Mo3S5Te (Cm) by mBEEF (remark: doubtful: it includes the strain energy of another functional's geometry) -> formation energy from the elements -0.71 eV per atom